compound, symmetry, system, theory, remark, result
Pb3Zn2S5, C2/m, "(010) surface, 6.1 Å film", rev-vdW-DF2, -, electron affinity (EA) 4.30 eV
Zr6VSb2, P31m, -, PBEsol+DMFT, -, maximum dynamically screened moment of a d shell in the paramagnetic state 0.287 μB; largest equal-time local magnetic moment of any d shell 1.928 μB
InGa2AlSb4, P-42m, "gallium-site mercury (HgGa), 1 in 8", LDA, doubtful: it includes the strain energy of another functional's geometry, substitution energy E_sub 0.64 eV
SiC, Amm2, "neutral silicon antisite on the carbon site (SiC) (next to 1 C), 48-atom cell, C-rich", HSE06, -, energy of formation 0.74 eV